First-principles data

| Compound | Space group | Case | Theory | Ground-state q$_{Bader}$(Ga) [e] | Shift in the QTAIM atomic charge of Ga from its value in the defect-free crystal [e] |
|---|---|---|---|---|---|
| zinc-blende GaAs | F-43m | B on Ga's site next to a vacancy of Ga, charge -3, atom: Ga with 4 As at 2.42 to 2.49 Å, 3.9 Å from the defect | r2SCAN | 0.62 | -0.05 |